DFT results

Task: estimate the r2SCAN result for TlInF2 (Amm2) (remark: doubtful).
Answer: hole mass (harmonic mean over directions) 1.164 m_e